Computed values

Compound & System & Functional & Remark & Bader effective charge of the Ta being attacked [e] & Bader charge of the leaving oxygen [e] \\
\hline
glassy Ta$_{2}$O$_{5}$ & reaction Ta-O + HCl → Ta-Cl + H-O of one molecule with one Ta-O bond, bare site, d(Ta–O) = 1.92 Å at one site picked for a low product energy, attacked Ta coordination 5 O, leaving O coordination 2 Ta, ∠ to bond 132° & r2SCAN+rVV10 & a learned potential made the glass & 2.96 & -1.17 \\